First-principles data

We ran HSE06 hybrid DFT on an arsenic–titanium defect pair (AsSi–TiSi) in 4H-silicon carbide (No. 186) (4H polytype, charge 0, spin 1/2, on the hexagonal site of Si and the quasi-cubic site of Si, about Cs symmetry, nucleus: Ti with 4 C at 2.01 to 2.13 Å, part of the defect and with the most spin) (remark: not checked against measurements) and found that its ⁴⁷Ti quadrupolar coupling constant is -31.2 MHz and its η is 0.19.
When a palladium-on-titanium substitution (PdTi) in rutile titanium dioxide (No. 136) (charge -2, spin 1, about D2h symmetry, nucleus: Ti with 6 O at 1.86 to 2.01 Å, 2.93 Å from the atom with the most spin, mean of 2 alike) is calculated with r2SCAN on HSE06 geometries (remark: not checked against measurements), the ⁴⁷Ti quadrupolar coupling constant is 25.7 MHz.
We ran r2SCAN on HSE06 geometries on a nitrogen–titanium defect pair (NO–TiIn) in bixbyite indium oxide (No. 206) (charge +1, spin 1/2, on the In site with 6 O at a mean 2.19 Å, about C1 symmetry, nucleus: Ti with 5 O at 1.90 to 2.19 Å and 1 N at 2.02 Å, part of the defect, 2.02 Å from the atom with the most spin) (remark: not checked against measurements; this charge is never the stable one) and found that its ⁴⁷Ti quadrupolar coupling constant is -23.2 MHz.
When a rhodium-on-titanium substitution (RhTi) in antiferrodistortive strontium titanate (charge +1, spin 1, about C1 symmetry, nucleus: Ti with 6 O at 1.85 to 2.14 Å, 3.99 Å from the atom with the most spin, mean of 2 alike) is calculated with PBEsol on HSE06 geometries (remark: not checked against measurements; some of the distortion may be the host's own), the ⁴⁷Ti quadrupolar coupling constant is 20.4 MHz.
When a titanium–nitrogen defect pair (Ti_{Hf}–N_{i}) in monoclinic hafnium oxide (No. 14) (charge +2, spin 1/2, about C1 symmetry, nucleus: Ti with 7 O at 1.88 to 2.22 Å and 1 N at 2.59 Å, part of the defect, 2.59 Å from the atom with the most spin) is calculated with r2SCAN on HSE06 geometries (remark: not checked against measurements), the ⁴⁷Ti quadrupolar coupling constant is -34.5 MHz.
When substitutional titanium (TiC) in C (carbon) (No. 227) (charge +1, spin 1/2, about C1 symmetry, nucleus: Ti with 12 C at 1.81 to 2.61 Å, part of the defect and with the most spin) is calculated with PBEsol on HSE06 geometries (remark: not checked against measurements), the ⁴⁷Ti quadrupolar coupling constant is 31.7 MHz.
We ran r2SCAN on HSE06 geometries on a titanium–vacancy defect pair (TiGa–VGa) in β-gallium oxide (charge +1, spin 1/2, on the Ga site with 4 O at a mean 1.84 Å and the Ga site with 4 O at a mean 1.84 Å, about C2 symmetry, nucleus: Ti with 6 O at 1.86 to 2.05 Å, part of the defect, 3.67 Å from the atom with the most spin) (remark: not checked against measurements; the ground state is unsure; may be spin-contaminated) and found that its ⁴⁷Ti quadrupolar coupling constant is 18.0 MHz.
We ran DD-PBE0 on HSE06 geometries on a titanium–vacancy defect pair (TiHf–VSi) in hafnon (hafnium silicate) (charge -3, spin 1/2, about Cs symmetry, nucleus: Ti with 6 O at 1.75 to 2.39 Å, part of the defect, 3.73 Å from the atom with the most spin) (remark: not checked against measurements) and found that its ⁴⁷Ti quadrupolar coupling constant is -22.7 MHz.
We ran DD-PBE0 on HSE06 geometries on a titanium–hydrogen defect pair (Ti_{Hf}–H_{i}) in HfZrO4 (HZO) (No. 7) (polar orthorhombic phase, Hf and Zr in alternate (001) planes, charge 0, spin 1/2, about C1 symmetry, nucleus: Ti with 7 O at 2.08 to 2.36 Å and 1 H at 2.30 Å, part of the defect and with the most spin) (remark: not checked against measurements) and found that its ⁴⁷Ti quadrupolar coupling constant is 56.1 MHz.
When a silicon–titanium defect pair (SiN–TiSi) in β-silicon nitride (charge +2, spin 3/2, on the N site with 3 Si at a mean 1.74 Å, about Cs symmetry, nucleus: Ti with 5 N at 2.34 to 2.75 Å and 3 Si at 2.56 to 2.66 Å, part of the defect and with the most spin) is calculated with DD-PBE0 on HSE06 geometries (remark: not checked against measurements; the ground state is unsure), the ⁴⁷Ti quadrupolar coupling constant is -26.2 MHz.
We ran HSE06 hybrid DFT on a fluorine–titanium defect pair (FO–TiMg) in MgO (magnesium oxide) (charge 0, spin 3/2, about Cs symmetry, nucleus: Ti with 5 O at 2.22 to 2.23 Å and 1 F at 2.28 Å, part of the defect and with the most spin) (remark: not checked against measurements) and found that its ⁴⁷Ti quadrupolar coupling constant is 32.6 MHz and its η is 0.46.
We ran PBEsol on HSE06 geometries on a titanium-on-gallium substitution (TiGa) in GaP (gallium phosphide) (charge -1, spin 1, about Td symmetry, nucleus: Ti with 4 P at 2.45 Å, part of the defect and with the most spin) (remark: not checked against measurements) and found that its ⁴⁷Ti quadrupolar coupling constant is 0.00 MHz.